Li3BrICl (No. 9), ε_biax = -0.75% in the (100) plane by hybrid DFT (HSE06) => calculated minimum direct band gap 5.478 eV